DFT results

crystal; symmetry; system; functional; adsorption energy ΔE_O calculated with the BEEF-vdW functional [eV]
NbTi4C4; C2/m; (31-2) surface plane; BEEF-vdW, on RPBE's structures; -3.01